First-principles data

r2SCAN gives CaCu5-type GdFe5 [P6/mmm] a magnetic moment of 0.85 Bohr magnetons per atom. In experiments on it, the saturation moment per atom is 0.833 μB (hexagonal).